Relaxed structures from a DFT study of an N vacancy near the interface of pseudomorphic Al0.25Ga0.75N on GaN(0001)

They can include metastable forms and reference structures, such as a clean host or a free molecule. Learned potentials proposed many of the starting structures, and made any amorphous part.

A reaction's end (Al20Ga140H2N159, charge +1), relaxed in r2SCAN:
321
Lattice="12.7344 0 0 0 11.0283 0 0 0 25.7721" pbc="T T T"
N -0.001 1.839 0.715
N 3.185 1.838 0.669
N 6.369 1.839 0.712
N 9.548 1.837 0.666
N 1.59 4.593 0.717
N 4.778 4.592 0.714
N 7.957 4.595 0.712
N 11.144 4.592 0.715
N 0.001 7.352 0.669
N 3.184 7.354 0.715
N 6.37 7.353 0.667
N 9.549 7.354 0.711
N 1.594 10.107 0.709
N 4.776 10.108 0.711
N 7.961 10.108 0.714
N 11.139 10.106 0.711
Ga 1.598 0.919 1.325
Ga 4.774 0.92 1.33
Ga 7.963 0.92 1.335
Ga 11.133 0.919 1.328
Ga -0.001 3.675 1.344
Ga 3.185 3.67 1.332
Ga 6.37 3.674 1.342
Ga 9.547 3.668 1.329
Ga 1.587 6.436 1.332
Ga 4.785 6.436 1.327
Ga 7.954 6.435 1.333
Ga 11.145 6.437 1.326
Ga -0.001 9.186 1.328
Ga 3.185 9.193 1.339
Ga 6.369 9.184 1.334
Ga 9.55 9.189 1.345
N 1.596 0.914 3.283
N 4.778 0.918 3.289
N 7.96 0.918 3.294
N 11.134 0.915 3.286
N -0.001 3.674 3.306
N 3.185 3.673 3.298
N 6.37 3.673 3.297
N 9.546 3.67 3.288
N 1.592 6.435 3.298
N 4.785 6.434 3.284
N 7.959 6.432 3.293
N 11.14 6.435 3.284
N -0.001 9.192 3.287
N 3.187 9.196 3.292
N 6.369 9.187 3.293
N 9.55 9.188 3.3
Ga 3.186 1.827 3.913
Ga 6.369 1.836 3.926
Ga 9.549 1.836 3.927
Ga 12.732 1.821 3.902
Ga 1.593 4.594 3.916
Ga 4.784 4.598 3.91
Ga 7.959 4.595 3.924
Ga 11.13 4.598 3.906
Ga 3.198 7.358 3.902
Ga 6.373 7.353 3.928
Ga 9.549 7.351 3.926
Ga 12.725 7.358 3.909
Ga 1.593 10.106 3.92
Ga 4.781 10.11 3.924
Ga 7.959 10.109 3.927
Ga 11.14 10.107 3.923
N 3.186 1.822 5.873
N 6.367 1.839 5.888
N 9.55 1.836 5.887
N 12.73 1.808 5.858
N 1.591 4.594 5.909
N 4.789 4.601 5.871
N 7.957 4.595 5.886
N 11.123 4.599 5.865
N 9.553 7.348 5.887
N 3.208 7.366 5.858
N 6.373 7.352 5.887
N 12.722 7.362 5.866
N 1.594 10.104 5.882
N 4.782 10.112 5.884
N 7.961 10.108 5.887
N 11.139 10.104 5.883
Ga 12.689 3.64 6.431
Ga 1.601 6.487 6.433
Ga 1.592 0.911 6.51
Ga 4.782 0.915 6.521
Ga 7.957 0.916 6.521
Ga 11.134 0.908 6.515
Ga 3.222 3.654 6.452
Ga 6.373 3.675 6.522
Ga 9.54 3.673 6.516
Ga 4.784 6.436 6.512
Ga 7.962 6.431 6.521
Ga 11.143 6.431 6.515
Ga 3.192 9.198 6.515
Ga 6.371 9.19 6.52
Ga 9.549 9.185 6.52
Ga 12.732 9.196 6.514
N 12.701 3.631 8.399
N 3.2 3.667 8.447
N 1.615 6.479 8.4
N 1.593 0.917 8.471
N 4.768 0.927 8.48
N 7.954 0.917 8.478
N 11.139 0.912 8.477
N 6.358 3.679 8.483
N 9.544 3.67 8.478
N 4.781 6.433 8.472
N 7.965 6.431 8.479
N 11.158 6.423 8.48
N 0.004 9.191 8.476
N 3.189 9.193 8.478
N 6.367 9.192 8.478
N 9.553 9.183 8.482
Ga 1.581 4.599 8.626
Ga -0.001 1.818 9.1
Ga 3.176 1.834 9.123
Ga 6.365 1.838 9.117
Ga 9.545 1.83 9.114
Ga 4.776 4.606 9.125
Ga 7.954 4.595 9.119
Ga 11.13 4.577 9.106
Ga 9.557 7.345 9.116
Ga 0.012 7.363 9.107
Ga 3.202 7.358 9.103
Ga 6.375 7.355 9.112
Ga 1.596 10.109 9.114
Ga 4.78 10.116 9.116
Ga 7.959 10.107 9.116
Ga 11.142 10.103 9.115
H 0.277 5.34 9.989
H 0.823 5.034 10.444
N 0.005 1.833 11.064
N 6.362 1.839 11.072
N 9.55 1.832 11.068
N 3.159 1.885 11.072
N 4.731 4.598 11.076
N 7.952 4.593 11.075
N 11.162 4.567 11.086
N 0.045 7.334 11.083
N 3.192 7.347 11.066
N 9.57 7.337 11.073
N 6.372 7.355 11.066
N 1.594 10.114 11.071
N 4.774 10.128 11.073
N 7.961 10.107 11.072
N 11.155 10.099 11.072
Ga 1.602 0.92 11.72
Ga 4.76 0.948 11.717
Ga 7.953 0.917 11.716
Ga 11.129 0.905 11.718
Ga 6.342 3.676 11.706
Ga 9.536 3.664 11.723
Ga 3.059 3.755 11.728
Ga 4.79 6.432 11.718
Ga 7.963 6.433 11.715
Ga 11.16 6.425 11.725
Ga 0.011 9.189 11.725
Ga 3.19 9.205 11.707
Ga 6.366 9.195 11.715
Ga 9.552 9.183 11.704
Ga 12.694 3.603 11.803
Ga 1.646 6.477 11.812
N 6.36 3.679 13.648
N 3.184 9.19 13.649
N 9.551 9.189 13.648
N 1.62 0.936 13.676
N 4.738 0.943 13.672
N 7.987 0.939 13.672
N 11.112 0.937 13.672
N 3.175 3.646 13.694
N 9.548 3.64 13.677
N 12.729 3.67 13.704
N 11.178 6.449 13.678
N 1.567 6.458 13.728
N 4.808 6.454 13.674
N 7.929 6.452 13.671
N 0.001 9.154 13.679
N 6.366 9.157 13.671
Ga -0.001 1.815 14.324
Al 3.182 1.841 14.287
Ga 6.364 1.841 14.294
Al 9.547 1.837 14.285
Ga 1.598 4.592 14.333
Ga 4.773 4.597 14.299
Ga 7.951 4.596 14.295
Ga 11.124 4.602 14.319
Ga 3.206 7.365 14.323
Al 6.37 7.355 14.282
Ga 9.548 7.354 14.296
Al 12.724 7.36 14.305
Ga 1.595 10.108 14.303
Ga 4.777 10.116 14.294
Ga 7.958 10.11 14.294
Ga 11.139 10.107 14.298
N 3.181 1.839 16.177
N 9.55 1.838 16.174
N 6.366 1.875 16.246
N 7.926 4.578 16.247
N 6.367 7.353 16.172
N 9.551 7.388 16.247
N 12.731 7.354 16.187
N 4.744 10.093 16.246
N 7.99 10.092 16.245
N 11.111 10.092 16.249
N 12.733 1.87 16.263
N 1.557 4.579 16.271
N 4.804 4.579 16.251
N 11.169 4.579 16.261
N 3.187 7.391 16.263
N 1.623 10.092 16.252
Ga 1.601 0.922 16.867
Ga 4.769 0.924 16.858
Ga 7.963 0.923 16.856
Ga 11.13 0.92 16.865
Ga 3.185 3.668 16.866
Al 6.365 3.677 16.853
Ga 9.544 3.667 16.862
Al 12.73 3.675 16.865
Ga 1.585 6.441 16.87
Ga 4.787 6.437 16.865
Ga 7.952 6.437 16.857
Ga 11.145 6.439 16.868
Al 3.185 9.195 16.86
Ga 6.367 9.184 16.856
Al 9.549 9.19 16.853
Ga 12.733 9.187 16.865
N 6.366 3.676 18.741
N 12.732 3.676 18.75
N 3.183 9.192 18.746
N 9.55 9.19 18.74
N 1.625 0.938 18.817
N 4.742 0.939 18.81
N 7.991 0.938 18.809
N 11.107 0.938 18.815
N 3.183 3.638 18.816
N 9.548 3.638 18.813
N 1.558 6.454 18.818
N 4.809 6.452 18.815
N 7.925 6.452 18.81
N 11.174 6.453 18.817
N -0.001 9.154 18.815
N 6.366 9.152 18.809
Al 3.184 1.838 19.42
Ga 6.367 1.845 19.417
Al 9.548 1.838 19.418
Ga 12.733 1.844 19.422
Ga 1.585 4.592 19.422
Ga 4.782 4.592 19.421
Ga 7.951 4.592 19.419
Ga 11.145 4.592 19.422
Al -0.001 7.353 19.421
Ga 3.185 7.36 19.422
Al 6.368 7.353 19.417
Ga 9.549 7.36 19.42
Ga 1.597 10.106 19.423
Ga 4.771 10.107 19.419
Ga 7.964 10.106 19.416
Ga 11.134 10.105 19.421
N 3.184 1.838 21.306
N 9.55 1.838 21.304
N -0.001 7.352 21.307
N 6.367 7.353 21.303
N -0.001 1.876 21.376
N 6.367 1.876 21.372
N 1.558 4.576 21.376
N 4.808 4.576 21.375
N 7.925 4.576 21.373
N 11.174 4.576 21.376
N 3.184 7.39 21.375
N 9.55 7.39 21.374
N 1.624 10.09 21.377
N 4.743 10.091 21.373
N 7.991 10.091 21.371
N 11.109 10.09 21.375
Ga 1.598 0.923 21.978
Ga 4.769 0.923 21.977
Ga 7.964 0.922 21.976
Ga 11.135 0.923 21.978
Al -0.001 3.676 21.979
Ga 3.183 3.669 21.978
Al 6.367 3.676 21.978
Ga 9.549 3.668 21.977
Ga 1.585 6.437 21.978
Ga 4.782 6.437 21.978
Ga 7.952 6.437 21.976
Ga 11.148 6.437 21.978
Ga -0.001 9.183 21.978
Al 3.184 9.19 21.978
Ga 6.367 9.183 21.976
Al 9.549 9.19 21.977
N 1.627 0.94 23.934
N 4.741 0.939 23.932
N 7.993 0.938 23.931
N 11.107 0.939 23.933
N 3.183 3.636 23.934
N 9.55 3.635 23.933
N 0 3.676 23.871
N 6.367 3.675 23.869
N 1.557 6.452 23.934
N 4.811 6.453 23.934
N 7.924 6.453 23.931
N 11.177 6.453 23.934
N -0.001 9.149 23.933
N 6.368 9.15 23.931
N 3.184 9.19 23.87
N 9.549 9.19 23.868
Ga -0.001 1.842 24.532
Al 3.185 1.838 24.541
Ga 6.368 1.842 24.531
Al 9.549 1.837 24.539
Ga 1.588 4.592 24.533
Ga 4.779 4.592 24.532
Ga 7.955 4.593 24.53
Ga 11.145 4.592 24.532
Al 0 7.352 24.541
Ga 3.184 7.356 24.532
Al 6.368 7.353 24.54
Ga 9.549 7.357 24.53
Ga 1.596 10.106 24.528
Ga 4.773 10.107 24.53
Ga 7.962 10.107 24.532
Ga 11.137 10.106 24.53

A reaction's end (Al20Ga140H2N159, charge +1), relaxed in r2SCAN:
321
Lattice="12.7344 0 0 0 11.0283 0 0 0 25.7721" pbc="T T T"
N 3.18 1.836 0.67
N 6.362 1.838 0.714
N 9.545 1.834 0.666
N 12.73 1.836 0.715
N 1.586 4.592 0.716
N 4.772 4.592 0.716
N 7.951 4.592 0.713
N 11.139 4.592 0.714
N 12.732 7.35 0.669
N 3.18 7.352 0.717
N 6.362 7.35 0.67
N 9.546 7.352 0.713
N 1.59 10.104 0.714
N 4.769 10.106 0.716
N 7.956 10.106 0.714
N 11.137 10.103 0.712
Ga 1.594 0.917 1.331
Ga 4.766 0.919 1.336
Ga 7.958 0.919 1.334
Ga 11.13 0.917 1.329
Ga 3.179 3.667 1.335
Ga 6.361 3.673 1.347
Ga 9.543 3.666 1.329
Ga 12.729 3.673 1.345
Ga 1.583 6.434 1.336
Ga 4.776 6.434 1.337
Ga 7.949 6.434 1.334
Ga 11.143 6.436 1.33
Ga 3.18 9.187 1.349
Ga 6.363 9.182 1.337
Ga 9.546 9.187 1.346
Ga 12.73 9.182 1.334
N 1.59 0.912 3.29
N 4.765 0.916 3.296
N 7.95 0.915 3.292
N 11.128 0.91 3.286
N 3.175 3.669 3.297
N 6.356 3.671 3.302
N 9.536 3.667 3.286
N 12.723 3.669 3.302
N 1.583 6.43 3.297
N 4.77 6.43 3.298
N 7.949 6.43 3.293
N 11.137 6.435 3.288
N 3.178 9.185 3.305
N 6.359 9.184 3.296
N 9.542 9.185 3.3
N 12.729 9.183 3.294
Ga 3.176 1.832 3.927
Ga 6.359 1.832 3.926
Ga 9.541 1.832 3.922
Ga 12.725 1.82 3.906
Ga 1.583 4.59 3.92
Ga 4.766 4.592 3.926
Ga 7.948 4.592 3.922
Ga 11.123 4.595 3.906
Ga 3.177 7.347 3.928
Ga 6.36 7.349 3.931
Ga 9.542 7.347 3.924
Ga 12.726 7.348 3.927
Ga 1.584 10.103 3.926
Ga 4.77 10.106 3.929
Ga 7.95 10.105 3.926
Ga 11.135 10.101 3.923
N 3.172 1.833 5.89
N 6.354 1.832 5.887
N 9.538 1.829 5.88
N 12.72 1.807 5.861
N 1.572 4.584 5.89
N 4.76 4.591 5.891
N 7.94 4.591 5.881
N 11.109 4.596 5.86
N 3.174 7.345 5.893
N 6.357 7.349 5.89
N 9.541 7.345 5.884
N 12.727 7.344 5.891
N 1.583 10.101 5.889
N 4.766 10.107 5.89
N 7.95 10.103 5.885
N 11.134 10.092 5.884
Ga 12.685 3.647 6.442
Ga 1.581 0.91 6.512
Ga 4.765 0.915 6.522
Ga 7.946 0.912 6.515
Ga 11.124 0.901 6.505
Ga 3.173 3.669 6.504
Ga 6.354 3.67 6.516
Ga 9.528 3.667 6.504
Ga 1.583 6.428 6.506
Ga 4.769 6.43 6.52
Ga 7.95 6.428 6.516
Ga 11.131 6.427 6.51
Ga 3.176 9.187 6.519
Ga 6.359 9.187 6.519
Ga 9.539 9.181 6.516
Ga 12.726 9.182 6.521
N 12.644 3.621 8.381
N 1.583 0.915 8.477
N 4.755 0.926 8.485
N 7.941 0.912 8.474
N 11.117 0.89 8.464
N 3.152 3.683 8.495
N 6.345 3.673 8.476
N 9.518 3.662 8.462
N 1.586 6.401 8.499
N 4.771 6.433 8.482
N 7.952 6.429 8.475
N 11.141 6.425 8.475
N 0 9.171 8.486
N 3.175 9.183 8.481
N 6.357 9.191 8.478
N 9.54 9.177 8.476
Ga 1.491 4.534 8.928
Ga 3.167 1.843 9.117
Ga 6.357 1.836 9.112
Ga 9.535 1.826 9.1
Ga 12.703 1.803 9.078
Ga 4.766 4.602 9.111
Ga 7.941 4.593 9.104
Ga 11.101 4.584 9.077
Ga -0.001 7.334 9.116
Ga 3.187 7.348 9.114
Ga 9.545 7.343 9.11
Ga 6.367 7.355 9.11
Ga 1.587 10.104 9.114
Ga 4.77 10.113 9.109
Ga 7.952 10.105 9.111
Ga 11.133 10.087 9.106
H 1.009 4.226 10.553
N 12.705 1.783 11.044
N 11.099 4.597 11.042
N 6.37 1.848 11.072
N 9.547 1.829 11.058
N 3.161 1.911 11.082
N 4.836 4.622 11.068
N 7.971 4.606 11.062
N 0.056 7.303 11.081
N 9.573 7.343 11.069
N 3.24 7.41 11.07
N 6.39 7.37 11.066
N 1.599 10.124 11.075
N 4.79 10.149 11.069
N 7.966 10.111 11.069
N 11.151 10.077 11.066
Ga 12.599 3.59 11.649
Ga 1.588 0.933 11.718
Ga 4.781 0.946 11.72
Ga 7.958 0.916 11.711
Ga 11.116 0.88 11.707
Ga 6.41 3.681 11.707
Ga 9.529 3.663 11.707
H 2.291 5.011 11.656
Ga 7.974 6.441 11.711
Ga 11.158 6.426 11.716
Ga 4.814 6.459 11.722
Ga 0.013 9.187 11.716
Ga 3.211 9.242 11.71
Ga 6.376 9.205 11.713
Ga 9.551 9.179 11.702
Ga 3.354 3.686 11.819
Ga 1.689 6.587 11.821
N 0.04 3.697 13.572
N 9.559 9.194 13.647
N 1.634 0.946 13.671
N 4.754 0.948 13.674
N 7.998 0.943 13.668
N 11.121 0.943 13.662
N 3.223 3.638 13.732
N 9.569 3.644 13.663
N 6.386 3.684 13.652
N 1.578 6.492 13.734
N 4.82 6.461 13.678
N 7.941 6.456 13.669
N 11.189 6.457 13.669
N 0.009 9.161 13.671
N 3.197 9.206 13.653
N 6.376 9.163 13.671
Ga 0.013 1.846 14.278
Al 3.197 1.829 14.306
Ga 6.38 1.846 14.299
Al 9.559 1.842 14.276
Ga 1.616 4.612 14.292
Ga 4.817 4.615 14.329
Ga 7.979 4.603 14.297
Ga 11.16 4.604 14.278
Ga 3.22 7.381 14.33
Al 6.385 7.363 14.283
Ga 9.56 7.358 14.294
Al 12.732 7.371 14.305
Ga 1.6 10.116 14.299
Ga 4.791 10.121 14.3
Ga 7.969 10.115 14.294
Ga 11.148 10.115 14.294
N 3.192 1.838 16.186
N 9.559 1.843 16.165
N 0.008 1.887 16.228
N 6.376 1.88 16.248
N 1.568 4.582 16.238
N 7.941 4.582 16.246
N 11.19 4.579 16.227
N 0.003 7.361 16.184
N 6.378 7.358 16.172
N 9.561 7.392 16.244
N 1.629 10.098 16.248
N 4.754 10.098 16.25
N 7.999 10.097 16.245
N 11.12 10.098 16.243
N 4.822 4.587 16.266
N 3.199 7.398 16.267
Ga 11.144 0.93 16.85
Ga 1.601 0.928 16.859
Ga 4.781 0.927 16.866
Ga 7.974 0.927 16.856
Al 0.01 3.682 16.851
Ga 3.193 3.674 16.86
Al 6.382 3.68 16.861
Ga 9.563 3.672 16.851
Ga 1.593 6.444 16.859
Ga 4.798 6.447 16.873
Ga 7.963 6.442 16.858
Ga 11.154 6.439 16.857
Ga 0.005 9.192 16.863
Al 3.192 9.203 16.862
Ga 6.377 9.189 16.859
Al 9.559 9.195 16.85
N 0.006 3.68 18.736
N 6.375 3.679 18.744
N 3.188 9.197 18.746
N 9.556 9.193 18.737
N 1.627 0.943 18.808
N 4.749 0.942 18.814
N 7.998 0.941 18.807
N 11.116 0.943 18.802
N 3.188 3.643 18.809
N 9.559 3.642 18.803
N 1.564 6.455 18.809
N 4.815 6.457 18.819
N 7.932 6.456 18.809
N 11.18 6.452 18.807
N 0.004 9.157 18.812
N 6.373 9.156 18.81
Ga 0.004 1.849 19.419
Al 3.188 1.842 19.416
Ga 6.374 1.847 19.421
Al 9.557 1.841 19.413
Ga 1.591 4.595 19.419
Ga 4.787 4.594 19.421
Ga 7.961 4.595 19.418
Ga 11.154 4.594 19.418
Al 0.004 7.355 19.415
Ga 3.188 7.364 19.421
Al 6.374 7.357 19.421
Ga 9.556 7.362 19.417
Ga 1.601 10.111 19.422
Ga 4.776 10.11 19.422
Ga 7.971 10.109 19.417
Ga 11.14 10.111 19.417
N 3.185 1.84 21.302
N 9.553 1.84 21.299
N 0.002 7.353 21.301
N 6.37 7.354 21.305
N 0.002 1.878 21.371
N 6.37 1.877 21.373
N 1.561 4.577 21.372
N 4.81 4.577 21.373
N 7.929 4.577 21.371
N 11.178 4.577 21.371
N 3.185 7.392 21.374
N 9.554 7.392 21.371
N 1.626 10.093 21.374
N 4.745 10.091 21.375
N 7.994 10.092 21.371
N 11.111 10.092 21.37
Ga 1.6 0.925 21.979
Ga 4.771 0.924 21.978
Ga 7.968 0.924 21.977
Ga 11.137 0.924 21.977
Al 0.002 3.677 21.979
Ga 3.185 3.67 21.979
Al 6.369 3.677 21.978
Ga 9.553 3.669 21.977
Ga 1.587 6.438 21.978
Ga 4.784 6.438 21.979
Ga 7.955 6.438 21.978
Ga 11.151 6.438 21.977
Ga 0.001 9.184 21.976
Al 3.185 9.192 21.98
Ga 6.37 9.184 21.979
Al 9.552 9.192 21.977
N 1.625 0.939 23.933
N 4.739 0.939 23.933
N 7.992 0.938 23.931
N 11.107 0.938 23.931
N 3.182 3.636 23.933
N 9.549 3.635 23.931
N -0.001 3.676 23.87
N 6.365 3.676 23.869
N 1.556 6.452 23.933
N 4.809 6.453 23.933
N 7.923 6.453 23.932
N 11.176 6.453 23.932
N -0.001 9.149 23.931
N 6.366 9.15 23.933
N 3.183 9.189 23.87
N 9.549 9.19 23.868
Al 3.183 1.838 24.543
Ga 6.366 1.842 24.533
Al 9.549 1.837 24.54
Ga 12.733 1.841 24.533
Ga 1.587 4.592 24.534
Ga 4.778 4.593 24.534
Ga 7.953 4.593 24.532
Ga 11.145 4.592 24.532
Al -0.001 7.351 24.541
Ga 3.183 7.356 24.535
Al 6.366 7.352 24.543
Ga 9.549 7.356 24.532
Ga 1.594 10.105 24.533
Ga 4.77 10.107 24.535
Ga 7.961 10.106 24.533
Ga 11.137 10.105 24.531

A reaction's end (Al20Ga140H2N159, charge +1), relaxed in r2SCAN:
321
Lattice="12.7344 0 0 0 11.0283 0 0 0 25.7721" pbc="T T T"
N 3.184 1.838 0.669
N 6.368 1.84 0.711
N 9.548 1.838 0.666
N 12.731 1.841 0.714
N 1.589 4.594 0.717
N 4.777 4.593 0.714
N 7.957 4.596 0.711
N 11.142 4.593 0.714
N 3.182 7.354 0.714
N 6.368 7.353 0.666
N 9.547 7.356 0.711
N 12.733 7.353 0.669
N 1.592 10.108 0.708
N 4.774 10.107 0.71
N 7.959 10.109 0.713
N 11.137 10.109 0.71
Ga 1.595 0.92 1.325
Ga 4.773 0.92 1.327
Ga 7.963 0.921 1.334
Ga 11.133 0.922 1.329
Ga 3.183 3.67 1.331
Ga 6.369 3.675 1.341
Ga 9.547 3.669 1.33
Ga 12.732 3.676 1.343
Ga 1.585 6.437 1.331
Ga 4.782 6.438 1.326
Ga 7.952 6.436 1.333
Ga 11.142 6.437 1.326
Ga 3.183 9.193 1.339
Ga 6.367 9.184 1.333
Ga 9.548 9.191 1.345
Ga 12.731 9.188 1.327
N 1.59 0.915 3.283
N 4.779 0.916 3.285
N 7.96 0.919 3.294
N 11.134 0.92 3.288
N 3.183 3.673 3.298
N 6.371 3.673 3.295
N 9.546 3.672 3.289
N 12.732 3.676 3.305
N 1.587 6.436 3.297
N 4.78 6.436 3.284
N 7.954 6.433 3.292
N 11.135 6.436 3.283
N 3.183 9.196 3.293
N 6.367 9.187 3.293
N 9.547 9.191 3.3
N 12.729 9.195 3.284
Ga 3.185 1.823 3.905
Ga 6.368 1.836 3.923
Ga 9.548 1.838 3.929
Ga 12.731 1.828 3.908
Ga 1.591 4.595 3.915
Ga 4.785 4.6 3.906
Ga 7.959 4.596 3.924
Ga 11.13 4.6 3.909
Ga 3.191 7.358 3.905
Ga 6.367 7.353 3.929
Ga 9.544 7.353 3.924
Ga 12.719 7.361 3.905
Ga 1.588 10.107 3.919
Ga 4.778 10.109 3.922
Ga 7.956 10.11 3.926
Ga 11.138 10.111 3.923
N 3.186 1.81 5.859
N 6.367 1.837 5.885
N 9.549 1.84 5.889
N 12.731 1.823 5.87
N 1.592 4.595 5.908
N 4.793 4.6 5.865
N 7.96 4.596 5.885
N 11.127 4.602 5.87
N 6.363 7.35 5.888
N 3.195 7.363 5.864
N 9.543 7.353 5.884
N 12.709 7.368 5.859
N 1.588 10.105 5.881
N 4.778 10.106 5.883
N 7.955 10.109 5.886
N 11.135 10.113 5.883
Ga 3.227 3.642 6.432
Ga 1.581 6.488 6.432
Ga 1.59 0.913 6.51
Ga 4.783 0.91 6.515
Ga 7.958 0.917 6.52
Ga 11.136 0.916 6.521
Ga 6.376 3.674 6.516
Ga 9.544 3.677 6.521
Ga 12.694 3.654 6.45
Ga 4.773 6.432 6.514
Ga 7.955 6.433 6.52
Ga 11.131 6.437 6.511
Ga 3.185 9.198 6.512
Ga 6.367 9.187 6.52
Ga 9.546 9.191 6.519
Ga 12.724 9.2 6.514
N 3.213 3.634 8.398
N 12.715 3.667 8.448
N 1.567 6.48 8.399
N 1.589 0.918 8.47
N 4.777 0.913 8.476
N 7.961 0.918 8.478
N 11.149 0.927 8.48
N 6.372 3.672 8.48
N 9.558 3.68 8.481
N 4.758 6.424 8.48
N 7.952 6.432 8.479
N 11.135 6.434 8.471
N 3.178 9.193 8.477
N 6.363 9.185 8.479
N 9.55 9.193 8.48
N 12.728 9.195 8.475
Ga 1.6 4.6 8.627
Ga 0.006 1.833 9.124
Ga 3.183 1.821 9.099
Ga 6.371 1.83 9.116
Ga 9.552 1.84 9.114
Ga 4.784 4.579 9.106
Ga 7.965 4.596 9.118
Ga 11.139 4.607 9.125
Ga 6.36 7.348 9.113
Ga 3.171 7.364 9.106
Ga 9.542 7.355 9.114
Ga 12.715 7.36 9.099
Ga 1.584 10.11 9.113
Ga 4.777 10.105 9.114
Ga 7.955 10.108 9.115
Ga 11.139 10.117 9.116
H 2.906 5.35 9.986
H 2.365 5.039 10.441
N 3.178 1.838 11.059
N 6.368 1.831 11.072
N 9.556 1.842 11.066
N 0.023 1.881 11.076
N 4.749 4.568 11.086
N 7.969 4.595 11.075
N 11.184 4.598 11.076
N 3.14 7.336 11.086
N 6.348 7.342 11.068
N 12.727 7.349 11.059
N 9.547 7.353 11.07
N 1.585 10.115 11.071
N 4.768 10.102 11.072
N 7.952 10.108 11.071
N 11.148 10.126 11.072
Ga 1.585 0.921 11.72
Ga 4.784 0.908 11.718
Ga 7.967 0.918 11.715
Ga 11.154 0.948 11.716
Ga 6.38 3.667 11.711
Ga 9.576 3.675 11.716
Ga 0.124 3.754 11.715
Ga 4.761 6.426 11.723
Ga 7.952 6.434 11.715
Ga 11.132 6.433 11.719
Ga 3.173 9.194 11.713
Ga 6.365 9.183 11.715
Ga 9.551 9.197 11.703
Ga 12.728 9.203 11.718
Ga 3.215 3.606 11.812
Ga 1.538 6.483 11.81
N 9.551 9.194 13.647
N 1.625 0.937 13.675
N 4.744 0.937 13.673
N 7.992 0.939 13.671
N 11.117 0.943 13.671
N 3.189 3.635 13.726
N 9.557 3.644 13.671
N 0.009 3.683 13.667
N 6.37 3.676 13.653
N 4.802 6.45 13.677
N 1.556 6.459 13.727
N 7.926 6.452 13.671
N 11.173 6.455 13.674
N 3.182 9.191 13.654
N 6.366 9.154 13.671
N 12.733 9.155 13.673
Ga 0.002 1.842 14.299
Al 3.184 1.818 14.309
Ga 6.371 1.838 14.298
Al 9.554 1.841 14.28
Ga 1.585 4.592 14.332
Ga 4.794 4.602 14.318
Ga 7.966 4.597 14.294
Ga 11.145 4.598 14.298
Ga 3.196 7.362 14.318
Al 6.369 7.354 14.282
Ga 9.547 7.357 14.294
Al 12.715 7.364 14.308
Ga 1.589 10.109 14.302
Ga 4.778 10.108 14.298
Ga 7.96 10.111 14.293
Ga 11.139 10.116 14.294
N 3.185 1.834 16.189
N 9.552 1.84 16.17
N 6.367 1.874 16.248
N 7.93 4.578 16.246
N 11.175 4.58 16.25
N 6.366 7.353 16.172
N 9.55 7.39 16.246
N 12.73 7.356 16.188
N 4.745 10.092 16.248
N 7.99 10.093 16.245
N 11.111 10.094 16.245
N 0.002 1.876 16.251
N 1.564 4.58 16.27
N 4.81 4.579 16.26
N 3.186 7.391 16.26
N 1.622 10.092 16.251
Ga 1.595 0.922 16.866
Ga 4.774 0.921 16.865
Ga 7.967 0.923 16.855
Ga 11.136 0.925 16.857
Ga 3.188 3.668 16.869
Al 6.372 3.676 16.857
Ga 9.552 3.67 16.857
Al 12.732 3.677 16.86
Ga 1.584 6.442 16.869
Ga 4.785 6.44 16.867
Ga 7.953 6.438 16.856
Ga 11.143 6.437 16.864
Al 3.184 9.195 16.859
Ga 6.369 9.184 16.857
Al 9.55 9.192 16.85
Ga 12.731 9.189 16.864
N -0.001 3.677 18.746
N 6.368 3.676 18.743
N 3.183 9.193 18.745
N 9.55 9.191 18.739
N 1.624 0.939 18.816
N 4.744 0.938 18.814
N 7.992 0.939 18.808
N 11.109 0.939 18.809
N 3.185 3.638 18.818
N 9.551 3.639 18.809
N 1.558 6.455 18.818
N 4.809 6.454 18.816
N 7.926 6.453 18.809
N 11.174 6.453 18.814
N -0.001 9.155 18.814
N 6.367 9.153 18.809
Al 3.184 1.838 19.42
Ga 6.369 1.845 19.419
Al 9.551 1.839 19.415
Ga 12.733 1.846 19.421
Ga 1.585 4.592 19.422
Ga 4.783 4.592 19.422
Ga 7.954 4.593 19.418
Ga 11.147 4.593 19.42
Ga 3.184 7.361 19.422
Al 6.368 7.354 19.417
Ga 9.549 7.361 19.418
Al 12.732 7.354 19.419
Ga 1.597 10.107 19.422
Ga 4.771 10.106 19.42
Ga 7.965 10.107 19.416
Ga 11.135 10.108 19.418
N 3.184 1.839 21.306
N 9.55 1.839 21.302
N -0.001 7.353 21.305
N 6.367 7.353 21.303
N -0.001 1.877 21.375
N 6.367 1.877 21.373
N 1.558 4.577 21.375
N 4.808 4.577 21.375
N 7.926 4.577 21.372
N 11.175 4.577 21.374
N 3.183 7.391 21.375
N 9.55 7.391 21.372
N 1.624 10.091 21.376
N 4.743 10.091 21.374
N 7.991 10.091 21.37
N 11.108 10.091 21.372
Ga 1.598 0.924 21.978
Ga 4.769 0.923 21.977
Ga 7.966 0.923 21.975
Ga 11.135 0.924 21.976
Al -0.001 3.677 21.978
Ga 3.183 3.669 21.978
Al 6.367 3.677 21.977
Ga 9.55 3.669 21.976
Ga 1.584 6.438 21.978
Ga 4.782 6.438 21.978
Ga 7.952 6.438 21.976
Ga 11.148 6.438 21.977
Al 3.184 9.191 21.978
Ga 6.368 9.184 21.976
Al 9.549 9.191 21.976
Ga 12.732 9.184 21.977
N 1.625 0.941 23.933
N 4.74 0.94 23.932
N 7.993 0.939 23.93
N 11.106 0.94 23.931
N 3.183 3.637 23.934
N 9.55 3.636 23.931
N -0.001 3.677 23.87
N 6.367 3.677 23.869
N 1.556 6.454 23.934
N 4.809 6.454 23.933
N 7.923 6.454 23.93
N 11.176 6.454 23.933
N 3.183 9.19 23.869
N 6.367 9.151 23.931
N 9.549 9.191 23.867
N 12.732 9.15 23.932
Al 3.184 1.839 24.54
Ga 6.368 1.842 24.529
Al 9.549 1.838 24.539
Ga 12.732 1.843 24.531
Ga 1.587 4.593 24.532
Ga 4.779 4.593 24.531
Ga 7.955 4.594 24.53
Ga 11.145 4.593 24.531
Ga 3.183 7.357 24.531
Al 6.367 7.353 24.539
Ga 9.548 7.358 24.53
Al 12.733 7.353 24.54
Ga 1.594 10.107 24.528
Ga 4.772 10.107 24.529
Ga 7.962 10.108 24.531
Ga 11.136 10.108 24.529
